Compound & Case & Functional & Remark & Thermodynamically stable charge state for E$_{F}$ at the In$_{0.5}$Ga$_{0.5}$As valence band maximum [e] & q (E$_{F}$ at In$_{0.5}$Ga$_{0.5}$As CBM) [e] \\
\hline
As dangling bond (backed by one As, one Ga and one In) with S in place of the As near the interface of Al2O3 on As-terminated In0.5Ga0.5As(001) & 0.9 Å deep in In$_{0.5}$Ga$_{0.5}$As, interface 1, top As-terminated In$_{0.5}$Ga$_{0.5}$As(001)/Al$_{2}$O$_{3}$ interface & TASK & one site in one model; shallow levels aren't counted; includes a wider rearrangement of the stack & 0.00 & -2 \\